At the optB88-vdW on rev-vdW-DF2 geometries level, an ordered monolayer of the phosphonic acid C2H7O3P (R-PO(OH)2 → RPO3H* + ½ H2, R = ethyl) on bare (110)-oriented tungsten surface (grafting density 4.04 molecules/nm², 2 per simulation cell) (remark: not checked against measurements) shows a reaction energy per molecule (from the uncoated surface and the gas, negative if favourable) of -2.95 eV. According to harmonic transition-state theory on RPBE//rev-vdW-DF2, the surface reaction AlCl(ads) → Al(ads) + Cl(ads) on Ni(111) has a log10 of the forward rate constant in s⁻¹ (200 °C) of -0.7, a log10 of the forward rate constant in s⁻¹ (300 °C) of 1.6, a log10 of the forward rate constant in s⁻¹ (400 °C) of 3.3, a log10 of the backward rate constant in s⁻¹ (300 °C, per site at unit coverages) of 11.1 and a log10 of the reaction probability per collision from the gas (300 °C) of 0.0. According to LAK on r2SCAN geometries, C2/m β-Ga2O3 with 8.33% Mo-for-Ga substitution (3.2×10²¹ dopants per cm³) (charge-neutral periodic doping, site bonded to 6 oxygen atoms, cell fixed to the undoped r2SCAN lattice, no spin-orbit interaction) (remark: not checked against measurements) has a shift of the valence band edge on doping (aligned at the host's cores) of -0.074 eV, a spectral weight kept by the valence band edge of 96 %, a share of the valence band edge on Mo of 0.3 %, a spin splitting of the valence band edge (minority minus majority) of 0.042 eV, a shift of the conduction band edge on doping (aligned at the host's cores) of 0.252 eV and a spectral weight kept by the conduction band edge of 93 %. According to transition-state theory on HSE06-D3(BJ)//r2SCAN+rVV10, the reaction O-H* + MoO2Cl2 → O-MoO2Cl* + HCl at a full inhibitor layer of butanoic acid (bound by nPrCOOH + OH* → C4H7O2* + H2O; 3.4 per nm²) on amorphous SiO2 film surface with an areal OH density of 4.1/nm² (cell footprint 1.45 nm², gas pressure set to 10 Pa) (remark: not checked against measurements; an unconfirmed saddle; one patch of a glass that a learned potential made; the slab has a lower form; with estimated vibrations) has a Arrhenius activation energy of the reaction from the adsorbed state (400 °C) of 1.73 eV, a log10 of the rate constant of the reaction from the adsorbed state in s⁻¹ (400 °C) of 0.2, a log10 of the reverse rate constant in s⁻¹ (400 °C) of 12.1 and a log10 of the reaction probability per collision (400 °C) of -11.4. At the r2SCAN+rVV10 level, an unsupported (010) nanosheet comprising 6 cationic layers of orthorhombic Pca21-ZrO2 (top and bottom surfaces each with 2 adsorbed HCl per 27 Å² cell, polar direction c) (remark: the same calculation in HSE06 missed its lab check; sensitive to the arrangement of H; the k-mesh can miss a band edge) shows an ionisation energy (from the bulk band edge, mean of both faces) of 8.73 eV. According to RPBE on rescaled r2SCAN geometries, an excess chlorine atom in a-Ti37Al27C36 (in one cell, at the highest saddle of the easiest endless path, with nearby atoms Al 2.35, Al 2.44, Ti 2.46, Ti 2.47, Ti 2.86 Å away, without zero-point energy) (remark: not checked against measurements; a site's energy may be too low, if the glass itself settled; a most stable site has a host atom moved to another place, and a lower one may have been missed; for H in metallic glasses such barriers are mostly above the measured ones; a learned potential made the glass) has an activation energy of diffusion of 1.94 eV. At the PBE0-D3(BJ)//ωB97X-D3(BJ) level, the gas-phase reaction Si(OCH3)3(CH2CH2CH3) + Si(OH)(NH2)3 → Si(NH2)3(OSi(OCH3)2(CH2CH2CH3)) + CH3OH (second reactant: a molecular model of a silanol on nitride; surface modeled: silicon nitride) (remark: not checked against measurements) shows a reaction enthalpy at 298 K of -29.1 kJ/mol. According to ωB97X-D3(BJ), gaseous ZrF(NMe2)2 (name: bis(dimethylamido)fluorozirconium) has a zero-point energy of 4.503 eV. According to r²SCAN, an O atom (neighbours Zn at 1.99 Å (which has 3 O), Zn at 2.00 Å (4 O), Zn at 2.01 Å (5 O), In at 2.27 Å (5 O); 2.97 Å from the defect) at an O vacancy holding one H (charge -1; as H on metal; the missing O was bonded to 1 In, 1 Ga and 1 Zn; nearest metals Ga at 1.9 Å, Zn at 1.9 Å, In at 2.2 Å, In at 3.5 Å and Ga at 3.5 Å) in amorphous phase of In-Ga-Zn-O with 2:1:2 cation stoichiometry (remark: such values missed their lab check; a learned potential made the glass; it may ionize in a larger cell; metals trap two of the electrons, and in HSE06 such forms are almost never as stable as charge +1) has a quadrupole coupling C_Q of ¹⁷O of -3.30 MHz and a field-gradient asymmetry η of 0.71. According to r2SCAN + dilute-defect thermodynamics with r2SCAN vibrations, Va_Al in monoclinic CuAl (space group C2/m, No. 12) (Wyckoff multiplicity 4, site symmetry m, lowest such form found, β = 125°) (remark: this method missed its lab check on diffusion in compounds) has a log10 of the equilibrium concentration per lattice site at 400 °C (stoichiometric crystal) of -10.9, a log10 of the equilibrium concentration per lattice site at 400 °C (0.2 at.% excess Al) of -11.5 and a log10 of the equilibrium concentration per lattice site at 400 °C (0.2 at.% excess Cu) of -10.4. According to HSE06 on r2SCAN+rVV10 geometries, dual cation-doped m-ZrO2 (P21/c) with Y on 12.5% and Si on 6.25% of cation sites and charge-compensating vacancies on 3.12% of O sites (zero pressure, one Zr26Y4Si2O62 SQS) (remark: not checked against measurements; the monoclinic phase is strongly distorted) has a calculated band gap (counting any defect levels) of 5.41 eV. According to r2SCAN+rVV10, SiCl4 adsorbed on hydroxylated bixbyite Y2O3(111), with 3.1 bridging OH per nm² (coverage 0.52 per nm², intact) (remark: at best metastable, as a reacted form is lower in r2SCAN+rVV10) has a deformation energy of the surface of 1.55 eV, a deformation energy of the adsorbate of 3.84 eV, an interaction energy of the deformed adsorbate and surface of -7.46 eV, a nonlocal dispersion term of the adsorption energy of -0.41 eV, a zero-point energy change on adsorption of 0.02 eV and a highest harmonic wavenumber of the adsorbate of 888 cm-1. At the r²SCAN level, the (N_O–Sn_Hf) defect complex in monoclinic HfO2 (space group P21/c, No. 14) (-1 charge state, on the oxygen site with 4 hafnium neighbors between 2.14 and 2.25 Å) (remark: such values missed their lab check) shows an initial-state O 1s binding-energy shift from the perfect crystal (one atom 2.3 Å from the defect's centre) of -0.23 eV, an initial-state O 1s binding-energy shift from the perfect crystal (one atom 2.4 Å from the defect's centre, the lower in value of 2 sorts there) of -0.69 eV, an initial-state O 1s binding-energy shift from the perfect crystal (one atom 2.4 Å from the defect's centre, the higher in value of 2 sorts there) of -0.14 eV, an initial-state O 1s binding-energy shift from the perfect crystal (one atom 2.7 Å from the defect's centre, the lower in value of 2 sorts there) of -0.16 eV, an initial-state O 1s binding-energy shift from the perfect crystal (one atom 2.7 Å from the defect's centre, the higher in value of 2 sorts there) of -0.10 eV and an initial-state O 1s binding-energy shift from the perfect crystal (one atom 3.1 Å from the defect's centre) of -0.15 eV. At the r²SCAN level, Y_Si in diamond cubic Si (overall spin moment 0 μB when the defect charge is +1, 1 μB when it is 0) (remark: such barriers missed their lab check, and real ones can be far lower) shows a classical capture barrier from the configuration-coordinate curves (hole capture at charge 0) of 0.01 eV. At the HSE06 on r2SCAN geometries level, an O atom (neighbours Ga at 1.81 Å (which has 3 O), Zn at 1.99 Å (4 O), In at 2.10 Å (6 O); 2.8 Å from the defect) at an O vacancy (charge +1; the missing O was bonded to 2 Ga and 1 Zn; nearest metals Ga at 1.5 Å, Ga at 1.8 Å, Zn at 2.0 Å, In at 3.2 Å and Zn at 3.2 Å) in amorphous phase of In-Ga-Zn-O with 1:1:2 cation stoichiometry (remark: not checked against measurements; a learned potential made the glass; the structure isn't a minimum in HSE06; this form is never the stable one in HSE06) shows an isotropic ¹⁷O hyperfine coupling of -20.2 MHz, a principal ¹⁷O hyperfine value (smallest in size) of -8.9 MHz, a principal ¹⁷O hyperfine value (middle in size) of -9.7 MHz and a principal ¹⁷O hyperfine value (largest in size) of -41.9 MHz. According to transition-state theory on r2SCAN+rVV10, the reaction O-GaCl2* + H2O → O-GaCl(OH)* + HCl (co-reactant's ligand exchange; following O-H* + GaCl3 → O-GaCl2* + HCl; the grafted Ga is bonded to one O and one OH of the surface) on amorphous InGaZnO4 with 6.9 OH per nm² (1.16 nm² cell) (remark: this method missed its lab check on barriers; one patch of a glass that a learned potential made; the barrier may be largely the molecule's release from another site; the products lie above the transition state) has a log10 of the rate of crossing the barrier in s⁻¹ (from the gas at 1 Torr, per free site, 200 °C) of 0.7, a log10 of the rate of crossing the barrier in s⁻¹ (from the gas at 1 Torr, per free site, 300 °C) of 1.0, a log10 of the rate of crossing the barrier in s⁻¹ (from the gas at 1 Torr, per free site, 400 °C) of 1.2, a log10 of the rate constant of crossing the barrier in s⁻¹ (from the adsorbed state, 100 °C) of -1.1, a log10 of the rate constant of crossing the barrier in s⁻¹ (from the adsorbed state, 200 °C) of 2.0 and a log10 of the rate constant of crossing the barrier in s⁻¹ (from the adsorbed state, 300 °C) of 4.0. According to optB88-vdW//rev-vdW-DF2, adsorbed AlH2F on Ru(0001) (remark: the same calculation in rev-vdW-DF2 missed its lab check) has an adsorption energy (negative if bound) of -3.36 eV and a formation energy (against Al(s), HF(g) and H2(g)) of -4.03 eV. At the TASK level, a near-interface Ge dangling bond with three Ge back-bonds at Al2O3/Ge(001) (interface 2 (lower Ge(001) face in contact with Al2O3), 0.5 Å into the Ge) (remark: one site in one model; the same calculation in HSE06 failed its lab check on Si and SiC) shows a transition level above valence band of Ge (0/-1) of 0.08 eV. According to LC-ωPBE-D3(BJ)/SMD//B3LYP-D4, the aqueous oxidation of the Si-Si bond of SiH3-SiH3 (a cluster model of silicon) by H2O2 with F⁻ (3 further explicit waters, etchant at 1 mol/L, its parts already together, an alternative to the lowest path found, multistep oxidation) (remark: this method missed its lab check) has a Gibbs energy barrier at 25 °C (largest rise from the reactants or any minimum reached first) of 125.2 kJ/mol. According to LAK ΔSCF on r2SCAN geometries, an O atom (neighbours Ga at 1.90 Å (which has 4 O), Ga at 1.92 Å (4 O), Zn at 2.02 Å (4 O), Zn at 2.23 Å (5 O); 2.69 Å from the defect) at an O vacancy holding one H (charge +1; as H on metal; the missing O was bonded to 2 Ga and 1 Zn; nearest metals Ga at 1.8 Å, Zn at 2.2 Å, Ga at 2.8 Å, Ga at 3.1 Å and Ga at 3.3 Å) in a-Ga-Zn-O (cation ratio Ga:Zn = 2:1) (remark: not checked against measurements; a learned potential made the glass; without the cell's charged background, about 0.2 eV higher per unit of positive charge) has a core-level O 1s binding-energy shift (relative to its element's mean in the defect-free film) of 0.75 eV. According to B2GP-PLYP-D3(BJ)//ωB97X-D3(BJ), gaseous Fe(CO)4 (name: tetracarbonyliron) (remark: not checked against measurements; a ground state's spin is unsure; spin-contaminated) has a vertical ionization energy of 8.41 eV and an adiabatic electron affinity of 2.08 eV. At the rev-vdW-DF2 level, an ordered monolayer of the alkyne C10H18 (R-C≡CH → RCC* + ½ H2, R = octyl) on bare Mo(110) (remark: not checked against measurements; a small difference, which magnifies errors) shows a reaction energy per added molecule (on going from 3.58 to 4.09 per nm², negative if favourable) of -3.3 eV and a reaction energy per added molecule (on going from 4.09 to 4.77 per nm², negative if favourable) of -3.7 eV. At the PBE0-D3(BJ)//ωB97X-D3(BJ) level, the gas-phase EI fragmentation GeF2(NH2)2 + e⁻ → [GeF(NH2)2]⁺ + F + 2e⁻ (remark: not checked against measurements) shows a thermochemical threshold energy at 0 K of 12.51 eV. At the ωB97M-V//ωB97X-D3(BJ) level, the reaction IrCl2(OH)(g) → IrCl(OH)(g) + Cl(g) (remark: not checked against measurements; a ground state's spin is unsure) shows a bond dissociation energy at 0 K of 2.61 eV.